Calculated properties

crystal; space group; system; functional; remark; result
h-ZrRuP; P-62m; +1% biaxial strain in the (11-20) plane; DFT (LDA); doubtful: the average over energy may be far from the value at the Fermi level itself, and can even change the other way; density of states within about 0.2 eV of the Fermi level 0.649 states/eV per atom
Ca₂SrAl₂As₄; C2/m, No. 12; -; DFT (LDA); -; density of states within about 0.2 eV of the Fermi level 0.027 states/eV per atom
La₂Ni₄GeSb₃; P-4m2, No. 115; -; DFT-HSE06; doubtful; density of states within about 0.2 eV of the Fermi level 0.371 states/eV per atom
HfZr₂S₃Te₃; Cm, No. 8; at 1.5 GPa; rev-vdW-DF2; -; density of states within about 0.2 eV of the Fermi level 0.191 states/eV per atom
UCoAl; P-62m, No. 189; +2.25% biaxial strain in the (0001) plane; optB86b-vdW; -; "density of states within about 0.2 eV of the Fermi level 1.473 states/eV per atom; spin polarisation near the Fermi level 53.27 %; largest spin moment on one atom 1.177 μB"
Sc₅HfCu₄; P4/mmm, No. 123; -; DFT-PBEsol; -; "density of states within about 0.2 eV of the Fermi level 0.810 states/eV per atom; shear modulus (Hill average) 45.91 GPa; Young's modulus (Hill average) 118.3 GPa; elastic constant C11 147.7 GPa; elastic constant C12 65.31 GPa; elastic constant C13 67.73 GPa"
Sc2Zn5Pb; Amm2; -; DFT-r2SCAN; doubtful: the average over energy may be far from the value at the Fermi level itself, and can even change the other way; density of states within about 0.2 eV of the Fermi level 0.408 states/eV per atom
SrBa₂YTe₄; P2/m, No. 10; -; AM05; -; density of states within about 0.2 eV of the Fermi level 0.320 states/eV per atom
SnTe₃; P4/nmm, No. 129; -; DFT-PBEsol; -; density of states within about 0.2 eV of the Fermi level 0.467 states/eV per atom
TaAu2Cu; P4/mmm; -; M06-SX; -; "density of states within about 0.2 eV of the Fermi level 0.329 states/eV per atom; mean Fermi velocity 10.11 10⁵ m/s"
Pd5ZnSb; P4/mmm; -; BEEF-vdW; doubtful; density of states within about 0.2 eV of the Fermi level 0.415 states/eV per atom
MoB; I41/amd; -; DFT-r2SCAN; -; density of states within about 0.2 eV of the Fermi level 0.312 states/eV per atom
Ti₅TaSb₂; P-4m2, No. 115; +1% uniaxial strain along [001]; v2-sregTM; doubtful: the average over energy may be far from the value at the Fermi level itself, and can even change the other way; density of states within about 0.2 eV of the Fermi level 1.555 states/eV per atom
Fe₄NiGa₂; R-3m, No. 166; +1.5% biaxial strain in the (0001) plane, other dimensions held; optB88-vdW; -; "density of states within about 0.2 eV of the Fermi level 0.504 states/eV per atom; spin polarisation near the Fermi level 4.03 %; largest spin moment on one atom 2.193 μB"
ScMgAg2Au3; C2; -; DFT-HSE06; -; density of states within about 0.2 eV of the Fermi level 0.351 states/eV per atom
CrNb₂CN₂; I4/mmm, No. 139; -; PBEsol+SOC; -; "density of states within about 0.2 eV of the Fermi level 0.428 states/eV per atom; largest spin moment on one atom 1.824 μB; largest orbital moment on one atom, in size 0.023 μB"
Pt₃TeSe₃S₂; Cm, No. 8; -3% biaxial strain in the (010) plane; DFT-HSE06; -; density of states within about 0.2 eV of the Fermi level 0.091 states/eV per atom
HgBeP; P63/mmc; on the lattice of NaBeP; optPBE-vdW; -; density of states within about 0.2 eV of the Fermi level 0.299 states/eV per atom
PbO₂; I4₁/amd, No. 141; +2% biaxial strain in the (100) plane; DFT-PBEsol; -; "density of states within about 0.2 eV of the Fermi level 0.677 states/eV per atom; energy relative to the unstrained cell 7.264 meV/atom; mean in-plane stress, positive in tension 3.395 GPa"
Cr₆RuPd; Pm-3, No. 200; -; DFT-r2SCAN; -; density of states within about 0.2 eV of the Fermi level 1.114 states/eV per atom
Rh3Cd2In; P4/mmm; -; DFT-r2SCAN; -; "density of states within about 0.2 eV of the Fermi level 0.442 states/eV per atom; shear modulus (Hill average) 65.45 GPa; Young's modulus (Hill average) 172.6 GPa; elastic constant C11 209.7 GPa; elastic constant C12 135.2 GPa; elastic constant C13 133.4 GPa"
TaBAsO; P4/nmm, No. 129; -; DFT-HSE06; -; density of states within about 0.2 eV of the Fermi level 0.295 states/eV per atom
Nb₂SnSe₆; C2/m, No. 12; -; DFT (LDA); -; density of states within about 0.2 eV of the Fermi level 0.497 states/eV per atom
CaHgGe; P6₃/mmc, No. 194; -; r2SCAN+D3(BJ); -; density of states within about 0.2 eV of the Fermi level 0.138 states/eV per atom
Lu₂WMo; P4mm, No. 99; -1% biaxial strain in the (100) plane; DFT-r2SCAN; -; "density of states within about 0.2 eV of the Fermi level 0.703 states/eV per atom; mean Fermi velocity 3.751 10⁵ m/s; energy relative to the unstrained cell 3.072 meV/atom; mean in-plane stress, positive in tension -2.119 GPa"
Mo3Ir; Pm-3n; -; DFT-HSE06; -; density of states within about 0.2 eV of the Fermi level 0.684 states/eV per atom
Sc₂Ni₄AlSi₃; P-4m2, No. 115; +1.12% shear strain between [110] and [001]; DFT-r2SCAN; -; "density of states within about 0.2 eV of the Fermi level 0.544 states/eV per atom; energy relative to the unstrained cell 0.396 meV/atom; shear stress 0.799 GPa"
U₂Nb; I4/mmm, No. 139; -; r2SCAN+SOC; -; "density of states within about 0.2 eV of the Fermi level 2.235 states/eV per atom; mean Fermi velocity 2.011 10⁵ m/s"
MnCoBi₃; Cmmm, No. 65; +1.8% shear strain between [001] and [010]; SOGGA11; -; "density of states within about 0.2 eV of the Fermi level 0.657 states/eV per atom; spin polarisation near the Fermi level -12.30 %; largest spin moment on one atom 3.666 μB"
TiPt2SSe5; P3m1; +1% biaxial strain in the (0001) plane; rev-vdW-DF2; -; "density of states within about 0.2 eV of the Fermi level 0.252 states/eV per atom; energy relative to the unstrained cell 1.882 meV/atom; mean in-plane stress, positive in tension 1.462 GPa"
Ba₂TaO₄; I4/mmm, No. 139; -; r2SCAN+rVV10; -; density of states within about 0.2 eV of the Fermi level 0.291 states/eV per atom
GaBiSe₂; R-3m, No. 166; on the lattice of GaBiTe2; DFT (LDA); -; density of states within about 0.2 eV of the Fermi level 0.018 states/eV per atom